BeCdHg3S5 [P1] was studied in HSE06, where its mean interatomic distance between mercury and its 4 nearest neighbouring atoms equals 2.564 Å.
Within HSE06, AgCdHgAlS4 [Ama2] is found to have a mean interatomic distance between mercury and its 4 nearest neighbouring atoms of 2.623 Å.